- KGeSb (space group P3m1): PBEsol elastic stiffness c44 15.68 GPa, νH 0.257, isotropic aggregate VP 3.495 km/s, S-wave velocity of the polycrystalline material 1.998 km/s, Debye temperature from elastic constants 210.6 K